Computed values

| Crystal | Space group | Theory | Result |
|---|---|---|---|
| orthorhombic Mg$_2$SbN$_3$ | Aem2 | r²SCAN | magnetic moment per atom 0.00 μB/atom |
| K2LiYF6 | Fm-3m | r²SCAN | V/N 14.7 Å3/atom |